DFT results

Calculations on the (Sn_{Ga} + Mn_{Ga}) complex in GaN (charge 0, spin 5/2, about C1 symmetry, nucleus: Ga with 4 N at 1.90 to 1.98 Å, 3.23 Å from the atom with the most spin, the higher in isotropic coupling's size of 2 such) with DD-PBE0 on HSE06 geometries yield a ⁶⁹Ga quadrupolar coupling constant CQ of 16.5 MHz and a spin-up minus spin-down electron count in the atom's Voronoi cell of 0.011 electrons.
Calculations on Mg on Ga's site next to Zn on Ga's site in beta-Ga2O3 in C2/m (charge 0, spin 1, on the Ga site with 4 O at a mean 1.84 Å and the Ga site with 6 O at a mean 2.00 Å, about C1 symmetry, nucleus: Ga with 4 O at 1.81 to 1.90 Å, 4.81 Å from the atom with the most spin) with DD-PBE0 on HSE06 geometries (remark: the ground state is unsure) yield a ⁶⁹Ga quadrupolar coupling constant CQ of 30.3 MHz and a spin-up minus spin-down electron count in the atom's Voronoi cell of -0.006 electrons.